Simulation summary

compound; space group; case; method; remark; result
orthorhombic Sc2ZrO; Cmmm; neutral Sc monovacancy (V_Sc), pure-element reservoirs, 36-atom supercell; LDA; doubtful: it includes the strain energy of another functional's geometry; formation energy 2.72 eV
ordered NiSe1.5S0.5; -; nanosheet; rMS-RPBEl; -; ionization energy 4.93 eV
CaLaPd2As2; P-3m1; -; r2SCAN; -; formation energy -1.26 eV/atom
(010) monoclinic Sc5HfN6 surface; C2/m; thickness t = 9.5 Å; r2SCAN; -; density of states within about 0.2 eV of the Fermi level 0.222 states/eV per atom
Cu2GeTe3; Imm2; -; PBEsol; -; density of states within about 0.4 eV of the Fermi level 0.235 states/eV per atom
cubic silver tetracyanoborate (AgBC4N4); P-43m; In-for-Ag substitution (In_Ag), substitution level 1/4; PBEsol; -; "calculated widest gap near the Fermi level 3.659 eV; calculated gap between filled and empty levels 3.659 eV"
(010) orthorhombic ordered Mg0.5Zn0.5Te surface; Pna2_1; thickness t = 4.4 Å; HSE06; -; surface energy 0.24 J/m2
tetragonal Pd4Pt5; I4/mmm; -; HSE06; -; calculated band gap 0.00 eV
CaY4Rh5; P4/mmm; -; N12-SX; -; calculated band gap 0.00 eV
MgNi4As2; P42/mnm; -; HSE06; -; density of states within about 0.4 eV of the Fermi level 0.396 states/eV per atom
tetragonal Cs2ZnSnTe4; I-42m; -; LDA; -; mean electron effective mass 0.42 m_e
orthorhombic BaAg2HfSe4; I222; -; HSE03; -; calculated smallest direct gap 1.839 eV